Relaxed structures from a DFT study of an O vacancy near the interface of amorphous Al2O3 on monolayer MoS2

They can include metastable forms and reference structures, such as a clean host or a free molecule. Learned potentials proposed many of the starting structures, and made any amorphous part.

A periodic cell (Al60H8Mo16O93S32), relaxed in r2SCAN+rVV10:
209
Lattice="12.6898 0 0 0 10.9897 0 0 0 19.6064" pbc="T T T"
S 3.63 1.688 1.524
S 6.795 1.687 1.52
S 9.968 1.685 1.522
S 2.032 4.427 1.548
S 5.208 4.43 1.523
S 8.379 4.433 1.514
S 11.565 4.432 1.513
S 0.46 7.181 1.502
S 3.634 7.172 1.517
S 6.793 7.178 1.525
S 9.959 7.189 1.512
S 2.058 9.921 1.533
S 5.215 9.924 1.526
S 8.379 9.926 1.52
S 11.529 9.925 1.534
S 0.43 1.698 1.594
Mo 2.047 0.773 3.084
Mo 5.213 0.769 3.082
Mo 8.378 0.768 3.076
Mo 11.544 0.761 3.094
Mo 0.446 3.536 3.115
Mo 3.628 3.515 3.091
Mo 6.798 3.518 3.082
Mo 9.972 3.529 3.073
Mo 2.043 6.269 3.076
Mo 5.212 6.256 3.085
Mo 8.383 6.261 3.073
Mo 11.556 6.272 3.056
Mo 0.441 9.008 3.067
Mo 3.64 8.996 3.083
Mo 6.801 9.011 3.084
Mo 9.961 9.013 3.088
S 3.631 1.678 4.638
S 6.798 1.686 4.642
S 9.964 1.698 4.625
S 5.215 4.426 4.647
S 8.386 4.433 4.639
S 11.542 4.471 4.625
S 0.447 7.18 4.626
S 3.627 7.171 4.644
S 6.801 7.176 4.64
S 9.973 7.177 4.628
S 2.033 9.909 4.602
S 5.215 9.927 4.643
S 8.381 9.931 4.647
S 11.554 9.918 4.644
S 0.45 1.685 4.655
S 2.046 4.45 4.654
H 2.049 10.62 6.632
H 8.304 7.05 6.772
H 8.876 1.553 6.942
O 11.399 3.395 7.248
H 3.252 2.327 7.357
O 2.271 2.639 7.385
O 2.264 10.848 7.55
O 11.552 6.399 7.72
O 8.511 6.941 7.711
O 10.694 9.038 7.671
O 12.354 0.586 7.797
O 9.377 1.464 7.756
O 4.742 2.13 7.784
O 0.857 8.724 7.884
Al 11.133 1.901 8.024
O 6.706 4.607 7.952
O 3.911 4.944 8.031
O 1.057 5.33 8.034
Al 12.012 4.688 8.178
Al 10.208 7.486 8.207
Al 12.11 9.819 8.232
Al 1.318 1.322 8.254
Al 0.486 7.032 8.283
Al 5.291 3.715 8.37
Al 2.324 4.156 8.367
O 4.689 9.984 8.404
Al 2.633 9.256 8.483
Al 7.135 6.111 8.616
O 5.684 7.195 8.58
Al 5.235 0.691 8.677
Al 3.925 6.644 8.683
O 6.887 1.153 9.131
O 0.47 2.744 9.228
Al 8.637 1.432 9.423
Al 5.578 8.782 9.366
O 2.292 1.119 9.715
O 10.685 1.907 9.765
O 11.56 4.685 9.895
O 10.107 7.171 9.911
O 0.17 7.26 10.008
O 12.094 9.93 10.021
O 2.713 3.846 10.057
O 5.321 3.518 10.172
O 2.2 9.624 10.236
O 9.346 10.964 10.171
O 7.613 6.2 10.322
O 6.925 9.36 10.293
O 4.869 0.664 10.472
O 3.708 6.248 10.469
Al 1.714 2.536 10.607
O 8.056 2.589 10.666
Al 11.813 3.026 10.684
Al 11.093 0.234 10.785
Al 6.226 2.012 10.827
Al 11.499 6.271 10.754
Al 3.172 0.178 10.925
O 4.687 8.627 10.895
Al 0.585 8.799 10.909
Al 4.034 4.557 11.075
Al 8.253 10.081 11.167
Al 8.95 7.13 11.337
O 12.486 1.197 11.386
Al 3.434 7.617 11.606
O 0.584 3.321 11.806
Al 6.848 5.632 11.791
Al 5.672 9.953 11.777
O 9.213 8.803 11.88
O 7.08 0.167 12.052
O 2.586 1.704 12.109
Al 8.853 3.136 12.101
O 10.6 3.421 12.07
O 10.209 6.125 12.085
O 1.758 7.918 12.115
O 5.317 5.028 12.304
O 12.556 5.713 12.264
O 12.07 8.449 12.34
O 3.946 10.408 12.408
O 10.575 10.829 12.516
O 5.878 2.315 12.605
O 2.893 4.424 12.601
O 7.705 4.33 12.694
O 7.754 6.806 12.758
Al 0.713 1.625 12.857
Al 1.024 4.475 13.091
Al 10.955 4.877 13.095
Al 0.455 7.18 13.135
Al 10.584 9.132 13.091
O 8.8 1.826 13.247
O 6.228 9.021 13.216
O 4.008 7.175 13.298
Al 7.069 1.26 13.629
Al 3.206 2.735 13.593
O 1.381 0.065 13.692
Al 10.314 1.083 13.708
Al 6.083 3.838 13.691
Al 3.127 10.85 13.843
Al 3.406 5.628 13.99
O 12.004 1.569 14.094
O 1.483 2.892 14.124
Al 8.122 5.726 14.113
O 1.572 5.909 14.137
Al 4.915 8.408 14.18
O 12.196 4.362 14.32
O 9.641 4.771 14.318
O 4.331 3.909 14.471
O 9.466 8.654 14.507
O 3.723 1.313 14.643
O 12.094 7.166 14.671
O 6.842 2.63 14.833
O 6.56 5.268 14.818
Al 7.486 9.157 14.778
O 6.942 10.92 14.827
O 3.647 9.519 14.905
O 11.712 9.765 14.87
Al 0.249 0.001 15.041
O 9.794 0.452 15.228
Al 12.605 2.854 15.393
O 6.022 8.259 15.523
Al 0.057 5.665 15.675
O 8.481 6.567 15.729
O 3.663 5.904 15.796
Al 10.134 7.157 15.775
Al 12.551 8.406 15.973
Al 10.03 9.823 16.044
Al 9.915 4.363 16.052
O 0.528 1.308 16.235
Al 4.429 4.361 16.239
O 1.153 9.665 16.162
O 10.818 2.84 16.251
Al 4.09 1.457 16.393
O 11.013 5.695 16.409
O 0.687 4.14 16.488
Al 2.886 9.548 16.49
O 8.25 9.641 16.453
Al 7.021 2.771 16.598
Al 7.102 5.527 16.605
O 0.978 7.033 16.616
Al 7.07 0.039 16.665
Al 9.859 1.42 16.694
O 3.365 3.033 16.802
O 8.341 4.142 16.796
O 10.92 8.383 16.775
O 5.736 1.334 16.898
O 5.908 4.111 17.059
Al 2.654 6.64 17.098
O 3.027 0.214 17.192
O 8.166 1.458 17.152
Al 5.58 8.098 17.214
O 3.644 8.17 17.318
O 10.581 0.02 17.497
Al 1.988 3.838 17.615
Al 1.375 0.793 17.662
O 6.34 6.671 17.695
O 5.957 9.808 17.717
H 11.356 10.88 18.073
O 2.652 5.309 18.19
H 5.417 10.259 18.376
O 1.54 2.368 18.544
O 0.374 10.838 18.7
H 0.558 9.939 18.972
H 1.035 2.366 19.379

A periodic cell (Al60H8Mo16O93S32, charge +1, net moment 1 μB), relaxed in r2SCAN+rVV10:
209
Lattice="12.6898 0 0 0 10.9897 0 0 0 19.6064" pbc="T T T"
S 3.6 1.708 1.516
S 6.765 1.706 1.512
S 9.937 1.704 1.516
S 2 4.448 1.541
S 5.177 4.451 1.515
S 8.348 4.452 1.507
S 11.533 4.452 1.507
S 0.427 7.2 1.498
S 3.604 7.19 1.513
S 6.762 7.197 1.519
S 9.928 7.207 1.507
S 2.028 9.939 1.531
S 5.186 9.942 1.52
S 8.348 9.943 1.514
S 11.496 9.944 1.528
S 0.397 1.716 1.587
Mo 2.016 0.794 3.077
Mo 5.183 0.788 3.074
Mo 8.347 0.786 3.069
Mo 11.512 0.779 3.089
Mo 3.597 3.535 3.083
Mo 6.767 3.536 3.074
Mo 9.94 3.548 3.067
Mo 0.414 3.556 3.108
Mo 2.011 6.288 3.071
Mo 5.182 6.275 3.08
Mo 8.351 6.28 3.068
Mo 11.525 6.29 3.052
Mo 0.407 9.026 3.063
Mo 3.611 9.015 3.077
Mo 6.771 9.029 3.079
Mo 9.93 9.032 3.082
S 0.419 1.705 4.647
S 3.602 1.698 4.627
S 6.767 1.705 4.633
S 9.932 1.717 4.618
S 5.185 4.444 4.64
S 2.014 4.47 4.645
S 8.355 4.451 4.631
S 11.51 4.489 4.619
S 0.416 7.199 4.622
S 3.596 7.19 4.64
S 6.771 7.194 4.635
S 9.941 7.196 4.622
S 2.002 9.928 4.593
S 5.186 9.947 4.637
S 8.35 9.95 4.641
S 11.522 9.939 4.638
H 2.021 10.711 6.562
H 8.353 7 6.758
H 8.847 1.533 6.93
H 3.223 2.352 7.299
O 11.414 3.398 7.255
O 2.261 2.684 7.355
O 2.233 10.973 7.474
O 9.346 1.467 7.748
O 11.566 6.385 7.723
O 8.535 6.935 7.707
O 10.801 8.999 7.668
O 12.348 0.61 7.812
O 4.737 2.085 7.77
O 1 8.734 7.933
Al 11.092 1.904 8.003
O 6.699 4.601 7.996
O 3.935 4.865 8.031
O 1.098 5.379 8.062
Al 1.287 1.406 8.231
Al 12.045 4.676 8.196
Al 10.232 7.478 8.215
Al 12.165 9.84 8.248
Al 0.463 7.052 8.289
Al 5.32 3.639 8.386
Al 2.305 4.147 8.396
O 4.529 9.928 8.448
Al 2.617 9.546 8.526
Al 7.186 6.099 8.625
O 5.701 7.197 8.577
Al 5.203 0.672 8.689
Al 4.082 6.457 8.748
O 6.865 1.099 9.122
O 0.501 2.822 9.204
Al 8.612 1.41 9.413
Al 5.551 8.767 9.398
O 2.271 1.122 9.691
O 10.693 1.913 9.755
O 11.559 4.698 9.903
O 10.107 7.182 9.92
O 0.163 7.281 10.007
O 12.118 9.942 10.027
O 2.725 3.837 10.075
O 5.314 3.454 10.184
O 9.343 10.959 10.165
O 7.613 6.214 10.334
O 6.901 9.373 10.276
O 2.2 9.662 10.262
O 4.846 0.633 10.47
O 3.726 6.216 10.478
Al 1.697 2.541 10.614
O 8.04 2.56 10.66
Al 11.796 3.045 10.694
Al 11.097 0.245 10.781
Al 11.5 6.28 10.77
Al 6.228 1.957 10.867
O 4.665 8.597 10.908
Al 0.581 8.801 10.934
Al 3.147 0.228 10.971
Al 4.048 4.498 11.111
Al 8.238 10.083 11.165
O 12.504 1.218 11.357
Al 8.957 7.142 11.36
Al 3.442 7.578 11.647
O 0.577 3.333 11.808
Al 6.864 5.624 11.807
Al 5.643 9.953 11.797
O 9.204 8.819 11.894
O 7.047 0.183 12.027
O 2.585 1.712 12.095
Al 8.844 3.119 12.095
O 10.587 3.423 12.07
O 10.212 6.131 12.096
O 1.765 7.904 12.108
O 5.329 5.015 12.298
O 12.559 5.717 12.267
O 12.077 8.451 12.349
O 3.933 10.415 12.419
O 10.593 10.838 12.508
O 5.855 2.304 12.629
O 2.902 4.41 12.614
O 7.707 4.315 12.695
O 7.76 6.801 12.772
Al 0.701 1.631 12.861
Al 1.021 4.474 13.103
Al 10.947 4.876 13.107
Al 10.597 9.148 13.119
O 8.789 1.804 13.234
Al 0.459 7.174 13.15
O 6.216 9.015 13.212
O 4.019 7.151 13.317
Al 3.207 2.727 13.615
O 1.377 0.065 13.674
Al 10.308 1.08 13.713
Al 7.063 1.255 13.65
Al 6.085 3.832 13.712
Al 3.12 10.829 13.867
Al 3.405 5.611 14.02
O 11.996 1.573 14.086
O 1.48 2.884 14.121
Al 8.124 5.726 14.133
O 1.579 5.906 14.138
Al 4.925 8.391 14.2
O 12.195 4.36 14.323
O 9.638 4.768 14.329
O 4.33 3.905 14.491
O 9.455 8.652 14.515
O 3.714 1.301 14.651
O 12.1 7.159 14.678
O 6.851 2.624 14.844
O 6.56 5.263 14.822
Al 7.501 9.146 14.799
O 11.698 9.758 14.847
O 6.944 10.905 14.83
O 3.653 9.5 14.914
Al 0.249 10.973 15.033
O 9.788 0.45 15.23
Al 12.595 2.845 15.4
O 6.035 8.249 15.533
Al 0.047 5.657 15.694
O 8.474 6.564 15.746
O 3.661 5.899 15.812
Al 10.124 7.154 15.799
Al 12.552 8.394 15.98
Al 9.91 4.357 16.066
O 1.157 9.646 16.113
Al 10.026 9.824 16.057
O 0.521 1.292 16.227
O 10.815 2.833 16.253
Al 4.415 4.354 16.272
Al 4.083 1.444 16.406
O 11.007 5.691 16.42
O 0.681 4.13 16.492
Al 2.879 9.534 16.498
O 8.25 9.637 16.468
Al 7.019 2.763 16.612
Al 7.095 5.517 16.62
O 0.974 7.02 16.63
Al 7.067 0.031 16.677
Al 9.857 1.413 16.703
O 3.353 3.017 16.811
O 8.336 4.136 16.806
O 10.923 8.384 16.777
O 5.733 1.325 16.899
O 5.904 4.101 17.068
Al 2.65 6.633 17.116
O 3.014 0.201 17.194
O 8.163 1.45 17.161
Al 5.578 8.091 17.226
O 3.641 8.162 17.328
O 10.581 0.011 17.495
Al 1.979 3.828 17.625
Al 1.365 0.792 17.663
O 6.329 6.66 17.706
O 5.951 9.802 17.722
H 11.356 10.848 18.07
O 2.662 5.291 18.193
H 5.421 10.247 18.392
O 1.527 2.361 18.55
O 0.348 10.799 18.64
H 0.615 10.023 19.134
H 1 2.358 19.373

A periodic cell (Al60H8Mo16O93S32, charge +2), relaxed in r2SCAN+rVV10:
209
Lattice="12.6898 0 0 0 10.9897 0 0 0 19.6064" pbc="T T T"
S 3.818 1.588 1.589
S 6.997 1.585 1.591
S 10.166 1.584 1.606
S 2.229 4.321 1.612
S 5.406 4.321 1.587
S 8.581 4.323 1.586
S 11.758 4.329 1.584
S 0.65 7.087 1.568
S 3.828 7.065 1.563
S 6.993 7.069 1.576
S 10.156 7.086 1.575
S 2.234 9.833 1.588
S 5.413 9.829 1.56
S 8.581 9.832 1.581
S 11.726 9.83 1.611
S 0.621 1.586 1.677
Mo 5.407 0.662 3.139
Mo 2.238 6.171 3.13
Mo 5.406 6.155 3.137
Mo 8.58 6.157 3.135
Mo 11.752 6.173 3.122
Mo 0.639 8.908 3.141
Mo 3.834 8.899 3.116
Mo 6.995 8.91 3.125
Mo 2.245 0.67 3.158
Mo 8.575 0.664 3.152
Mo 11.735 0.658 3.181
Mo 0.645 3.438 3.181
Mo 3.823 3.413 3.157
Mo 6.995 3.414 3.152
Mo 10.171 3.426 3.154
Mo 10.154 8.91 3.151
S 0.649 1.587 4.729
S 3.832 1.574 4.705
S 6.986 1.579 4.71
S 10.159 1.594 4.713
S 5.409 4.332 4.708
S 8.581 4.335 4.71
S 2.244 4.363 4.71
S 11.747 4.376 4.691
S 0.646 7.079 4.691
S 3.824 7.081 4.69
S 6.992 7.081 4.687
S 10.165 7.076 4.689
S 2.248 9.803 4.676
S 5.405 9.81 4.671
S 8.565 9.818 4.708
S 11.747 9.809 4.717
H 8.326 6.991 6.733
H 2.254 10.794 6.674
H 8.618 1.419 6.992
O 11.273 3.443 7.291
H 3.208 2.466 7.38
O 2.246 2.816 7.428
O 2.234 0.021 7.624
O 5.714 10.377 7.603
O 8.547 6.92 7.676
O 10.675 9.026 7.714
O 12.241 0.672 7.846
O 9.158 1.486 7.785
O 4.725 2.305 7.802
O 11.486 6.355 7.784
Al 10.917 1.928 7.957
O 6.775 4.61 7.991
O 0.81 8.765 7.989
O 3.939 5.174 8.073
O 1.054 5.48 8.087
Al 1.161 1.543 8.209
Al 10.177 7.468 8.218
Al 5.275 3.874 8.325
Al 12.036 4.61 8.299
Al 0.31 7.079 8.336
Al 12.01 9.9 8.29
Al 2.355 4.364 8.35
Al 5.352 0.817 8.497
O 5.881 7.25 8.459
Al 7.244 6.11 8.621
O 3.746 8.459 8.582
Al 5.628 9.024 8.625
Al 2.324 9.506 8.626
Al 4.222 6.756 8.846
O 0.35 3.002 9.18
O 6.749 1.41 9.439
Al 8.596 1.589 9.517
O 2.016 1.309 9.718
O 10.526 1.957 9.735
O 4.469 0.086 9.944
O 10.023 7.183 9.933
O 11.436 4.744 9.979
O 2.655 4.073 10.068
O 0.084 7.321 10.076
O 6.525 9.365 10.145
O 11.942 9.978 10.08
O 5.245 3.779 10.151
O 9.116 0.065 10.28
O 7.546 6.207 10.374
O 1.972 9.764 10.354
Al 1.601 2.79 10.587
O 3.812 6.477 10.582
O 8.139 2.909 10.662
Al 11.643 3.077 10.738
Al 2.91 0.343 10.848
Al 10.919 0.274 10.824
Al 6.372 2.56 10.78
Al 11.408 6.319 10.818
Al 0.451 8.85 11.008
Al 7.942 10.027 11.053
Al 3.945 4.701 11.161
Al 8.847 7.13 11.322
O 12.253 1.333 11.384
Al 5.332 10.195 11.369
O 0.454 3.421 11.812
O 9.002 8.829 11.774
Al 6.746 5.713 11.853
Al 3.41 7.599 11.938
O 2.469 1.897 12.033
O 6.809 10.887 12.131
Al 8.814 3.201 12.235
O 10.523 3.512 12.164
O 10.104 6.235 12.181
O 1.695 7.964 12.224
O 4.903 8.616 12.177
O 12.451 5.785 12.345
O 3.845 10.788 12.258
O 5.259 5.024 12.363
O 11.967 8.465 12.398
O 5.951 2.332 12.488
O 10.53 10.785 12.55
O 7.654 4.422 12.749
O 2.78 4.517 12.654
Al 0.576 1.703 12.823
O 7.581 6.932 12.818
Al 10.381 9.085 12.944
O 8.735 1.724 13.164
Al 0.887 4.516 13.153
Al 10.874 4.963 13.174
Al 0.363 7.227 13.247
O 1.31 0.125 13.572
Al 7.022 1.093 13.589
Al 3.081 2.767 13.592
O 3.836 7.023 13.585
Al 6.046 3.816 13.718
Al 10.254 1.017 13.765
Al 3.062 10.905 13.765
Al 4.852 8.406 13.976
O 11.929 1.587 14.109
O 1.377 2.935 14.124
Al 8.046 5.808 14.139
Al 3.223 5.536 14.192
O 1.421 5.903 14.262
O 12.088 4.379 14.384
O 9.556 4.863 14.392
O 4.268 3.874 14.494
O 9.547 8.668 14.474
O 3.62 1.349 14.611
O 6.791 2.527 14.774
O 12.001 7.208 14.768
O 3.723 9.591 14.758
O 7.016 10.669 14.755
O 6.536 5.231 14.864
Al 0.289 0.006 15.022
Al 7.816 8.77 15.136
O 11.697 9.867 15.131
O 6.054 8.221 15.229
O 9.735 0.476 15.308
Al 12.547 2.846 15.434
O 8.405 6.862 15.627
Al 0.006 5.672 15.766
Al 10.208 7.188 15.752
O 1.261 9.591 15.92
O 3.51 5.743 15.954
Al 9.897 4.357 16.095
Al 12.549 8.458 16.093
O 0.562 1.299 16.221
Al 10.145 9.895 16.188
O 10.783 2.844 16.305
Al 4.356 4.255 16.303
Al 4.038 1.416 16.364
Al 2.934 9.532 16.363
O 0.637 4.123 16.532
O 10.944 5.701 16.471
Al 6.965 2.694 16.556
Al 6.994 5.436 16.628
O 8.351 9.613 16.608
Al 7.069 10.964 16.568
O 0.903 7.035 16.718
O 5.705 1.266 16.779
Al 9.82 1.439 16.772
O 8.291 4.168 16.764
O 3.294 2.964 16.865
O 10.899 8.373 16.866
Al 5.481 8.046 16.973
O 3.02 0.16 17.145
O 8.107 1.436 17.144
O 5.863 4.02 17.069
Al 2.558 6.602 17.215
O 3.624 8.114 17.16
O 5.867 9.734 17.47
O 10.568 0.087 17.617
O 6.242 6.672 17.557
Al 1.389 0.768 17.662
Al 1.916 3.811 17.695
H 11.389 10.926 18.128
H 5.437 10.12 18.243
O 2.517 5.286 18.328
O 0.4 10.611 18.474
O 1.491 2.311 18.585
H 0.609 10.144 19.286
H 1.049 2.272 19.457

A periodic cell (Al60H8Mo16O93S32, charge +2), relaxed in r2SCAN+rVV10:
209
Lattice="12.6898 0 0 0 10.9897 0 0 0 19.6064" pbc="T T T"
S 3.529 1.747 1.471
S 6.691 1.745 1.465
S 9.86 1.746 1.473
S 0.317 1.755 1.543
S 1.924 4.495 1.483
S 5.106 4.495 1.466
S 8.276 4.495 1.463
S 11.453 4.496 1.464
S 0.348 7.244 1.455
S 3.532 7.236 1.47
S 6.689 7.242 1.476
S 9.854 7.249 1.466
S 1.958 9.979 1.492
S 5.113 9.983 1.478
S 8.273 9.985 1.472
S 11.421 9.987 1.483
Mo 1.941 0.837 3.031
Mo 5.111 0.83 3.03
Mo 8.273 0.829 3.026
Mo 11.434 0.821 3.046
Mo 3.522 3.579 3.03
Mo 6.692 3.577 3.024
Mo 9.866 3.588 3.026
Mo 1.936 6.333 3.024
Mo 5.109 6.318 3.035
Mo 8.276 6.323 3.024
Mo 11.449 6.331 3.013
Mo 0.331 9.069 3.019
Mo 3.539 9.059 3.037
Mo 6.697 9.072 3.039
Mo 9.856 9.074 3.04
Mo 0.338 3.598 3.056
S 1.926 9.972 4.548
S 0.344 1.749 4.599
S 3.528 1.745 4.576
S 6.693 1.748 4.587
S 9.856 1.757 4.579
S 1.939 4.512 4.59
S 5.11 4.485 4.589
S 8.277 4.493 4.586
S 11.439 4.526 4.577
S 0.343 7.242 4.578
S 3.522 7.231 4.596
S 6.697 7.235 4.594
S 9.865 7.238 4.58
S 5.112 9.992 4.596
S 8.276 9.993 4.598
S 11.448 9.981 4.595
H 1.945 10.748 6.479
H 8.454 6.982 6.728
H 8.86 1.392 6.929
H 3.071 2.416 7.072
O 2.168 2.749 7.291
O 11.407 3.425 7.266
O 2.182 0.084 7.366
O 4.777 1.976 7.692
O 11.577 6.418 7.71
O 8.623 6.91 7.682
O 10.849 9.018 7.669
O 12.333 0.637 7.822
O 9.342 1.475 7.756
O 3.889 4.712 7.935
Al 11.076 1.929 8.005
O 1.095 8.769 7.976
O 1.092 5.426 8.064
Al 1.256 1.463 8.187
Al 12.04 4.715 8.188
Al 10.287 7.512 8.248
Al 0.467 7.09 8.282
Al 12.187 9.874 8.267
Al 5.213 3.469 8.427
Al 2.25 4.167 8.411
O 6.294 4.922 8.381
O 4.432 9.923 8.438
O 5.803 7.357 8.478
Al 2.55 9.815 8.57
Al 5.225 0.628 8.687
Al 7.305 6.304 8.713
Al 4.762 5.961 8.757
O 6.886 1.056 9.121
O 0.527 2.852 9.194
Al 8.632 1.388 9.43
Al 5.514 8.82 9.394
O 2.304 1.103 9.618
O 10.699 1.925 9.761
O 11.565 4.714 9.899
O 10.109 7.196 9.943
O 0.154 7.299 9.993
O 12.14 9.938 10.036
O 2.724 3.833 10.073
O 5.256 3.277 10.2
O 9.366 10.947 10.188
O 6.898 9.373 10.265
O 2.187 9.708 10.301
O 3.99 6.119 10.355
O 7.642 6.291 10.412
O 4.864 0.551 10.463
Al 1.701 2.515 10.602
O 8.041 2.548 10.659
Al 11.807 3.064 10.7
Al 11.128 0.241 10.795
Al 11.527 6.283 10.79
Al 6.258 1.854 10.926
O 4.645 8.59 10.878
Al 0.623 8.789 10.942
Al 3.152 0.232 10.996
Al 4.084 4.396 11.131
Al 8.242 10.071 11.173
O 12.552 1.222 11.326
Al 8.999 7.168 11.437
Al 3.53 7.452 11.58
O 0.598 3.33 11.805
Al 5.628 9.943 11.799
Al 6.9 5.633 11.88
O 9.231 8.846 11.941
O 7.037 0.198 11.999
O 1.845 7.785 12.011
O 2.597 1.698 12.062
Al 8.863 3.106 12.096
O 10.605 3.432 12.073
O 10.261 6.152 12.13
O 5.377 4.945 12.293
O 12.598 5.703 12.268
O 12.172 8.456 12.376
O 3.946 10.41 12.421
O 10.665 10.832 12.521
O 2.954 4.366 12.598
O 5.862 2.278 12.668
O 7.754 4.309 12.71
O 7.805 6.804 12.842
Al 0.728 1.622 12.857
Al 1.067 4.452 13.106
Al 10.983 4.874 13.129
Al 0.555 7.139 13.144
O 8.811 1.772 13.215
O 4.106 7.088 13.244
O 6.229 9.002 13.189
Al 10.682 9.148 13.168
Al 3.25 2.702 13.647
O 1.4 0.045 13.663
Al 10.334 1.071 13.718
Al 7.089 1.241 13.676
Al 6.091 3.807 13.77
Al 3.139 10.776 13.875
Al 3.498 5.566 14.005
O 12.022 1.571 14.081
O 1.514 2.86 14.115
O 1.666 5.869 14.121
Al 8.166 5.697 14.178
Al 4.963 8.328 14.184
O 12.241 4.354 14.334
O 9.678 4.75 14.353
O 4.329 3.897 14.549
O 9.511 8.602 14.543
O 3.752 1.247 14.634
O 12.223 7.148 14.679
O 6.597 5.239 14.827
Al 7.546 9.116 14.806
O 11.723 9.745 14.842
O 6.995 10.873 14.827
O 6.892 2.599 14.864
O 3.668 9.426 14.896
Al 0.279 10.955 15.027
O 9.818 0.441 15.235
Al 12.609 2.827 15.404
O 6.081 8.228 15.522
Al 0.073 5.642 15.706
O 3.801 6.005 15.729
O 8.485 6.531 15.797
Al 10.107 7.16 15.868
Al 12.6 8.361 15.985
Al 9.923 4.352 16.096
O 1.191 9.62 16.105
Al 10.074 9.82 16.072
O 0.552 1.272 16.22
O 10.838 2.828 16.263
Al 4.129 1.395 16.384
O 11.031 5.697 16.422
O 0.691 4.112 16.515
Al 4.314 4.413 16.459
Al 2.916 9.503 16.493
O 8.299 9.609 16.472
Al 7.021 2.737 16.635
Al 7.081 5.476 16.635
Al 7.111 0.003 16.684
Al 9.879 1.407 16.712
O 1.035 6.972 16.672
O 3.342 2.911 16.778
O 8.342 4.11 16.826
O 10.979 8.378 16.793
O 5.768 1.284 16.899
Al 2.743 6.633 17.027
O 5.888 4.072 17.069
O 3.051 0.159 17.182
O 8.189 1.429 17.174
Al 5.616 8.072 17.218
O 3.683 8.155 17.345
O 10.615 0.006 17.497
Al 1.403 0.749 17.649
Al 2.002 3.731 17.59
O 6.324 6.627 17.715
O 6.001 9.774 17.722
O 2.979 5.135 17.908
H 11.399 10.849 18.065
H 5.46 10.221 18.383
O 1.539 2.313 18.557
O 0.365 10.772 18.623
H 0.594 9.946 19.05
H 0.955 2.313 19.343
